First-principles data

According to r²SCAN, Ti5NbN6 (C2/m) has an elastic constant (C11) of 547 GPa, an elastic constant (C12) of 166 GPa, an elastic constant (C13) of 191 GPa, an elastic constant (C22) of 544 GPa, an elastic constant (C23) of 193 GPa and an elastic constant (C33) of 518 GPa.
According to r²SCAN, PtAu2Sn4 (C2/m) has an elastic constant (C44) of 34.8 GPa, an elastic constant (C55) of 41.1 GPa, an elastic constant (C66) of 34.6 GPa, an elastic constant (C15) of -14.2 GPa, an elastic constant (C25) of 1.9 GPa and an elastic constant (C35) of 7.9 GPa.
At the r²SCAN level, YOS (Cmce) shows an elastic constant (C44) of 92.1 GPa, an elastic constant (C55) of 32.8 GPa and an elastic constant (C66) of 32.3 GPa.
At the r²SCAN level, Zr2NbPd (P4/mmm) shows an elastic constant (C11) of 178 GPa, an elastic constant (C12) of 138 GPa, an elastic constant (C13) of 104 GPa, an elastic constant (C33) of 182 GPa, an elastic constant (C44) of 54.4 GPa and an elastic constant (C66) of 54.8 GPa.